Compound & Method & Remark & DC dielectric constant \\
\hline
amorphous Ge31As18S41Se10 & DFT-r2SCAN & a learned potential made the glass & 10.7 \\
amorphous Nb17Te83 oxide & DFT-r2SCAN & a learned potential made the glass & 27.2 \\
amorphous B53N26Si21 at 2.115 g/cm³ & DFT-r2SCAN & a learned potential made the glass & 12.0 \\
amorphous Hf-doped Al₂O₃ (9 cation % Hf) & DFT-r2SCAN & a learned potential made the glass & 9.67 \\
amorphous Al-Ti-O (cation ratio Al:Ti = 60:40) & DFT-r2SCAN & a learned potential made the glass & 15.6 \\
amorphous Hf₂₉.₆Zr₄.₄O₆₂N₄ & DFT-r2SCAN & a learned potential made the glass & 20.0 \\
amorphous ITZO (Sn:Zn:In = 58:30:12) & DFT-r2SCAN & a learned potential made the glass & 15.7 \\
amorphous Ga40Sn34Zn26 oxide & DFT-r2SCAN & a learned potential made the glass & 13.3 \\
amorphous IZO (Zn:In = 74:26) & DFT-r2SCAN & a learned potential made the glass & 14.4 \\
amorphous Ge34Se39Te27 & DFT-r2SCAN & a learned potential made the glass & 14.0 \\
amorphous Ti47Nb44Ta9 oxide & DFT-r2SCAN & a learned potential made the glass & 28.3 \\
amorphous Si74Ba26 oxide & DFT-r2SCAN & a learned potential made the glass & 6.95 \\
amorphous germanium-antimony-tellurium-sulfur (11 at.% Ge, 33 at.% Sb, 31 at.% Te and 25 at.% S) & DFT-r2SCAN & a learned potential made the glass & 33.3 \\
amorphous B50Si50 oxide & DFT-r2SCAN & a learned potential made the glass & 3.69 \\
amorphous Ge27As19Te54 & DFT-r2SCAN & a learned potential made the glass & 22.4 \\
amorphous silicon-arsenic-antimony-selenium (12 at.% Si, 17 at.% As, 27 at.% Sb and 44 at.% Se) & DFT-r2SCAN & a learned potential made the glass & 15.8 \\